Simulation summary

Calculations on oxygen vacancy (V_O) in the vicinity of the HfO2/Ge(001) interface (0.4 Å into the amorphous HfO2 from interface 1, the upper (001) face of Ge against HfO2, at a site bonded to 2 Ge + 1 Hf) with HISS (remark: one site in one model; shallow levels aren't counted) yield a thermodynamically stable charge state across the entire band gap of Ge of 0.00 e.
Calculations on a Ge dangling bond (backed by two Ge and one O) with added Cl near the interface of Al2O3 on Ge(001) (0.2 Å into the Ge from interface 2, the lower (001) face of Ge against Al2O3) with TASK (remark: one site in one model; shallow levels aren't counted; a lower structure may be missing) yield a thermodynamically stable charge state across the entire band gap of Ge of 0.00 e.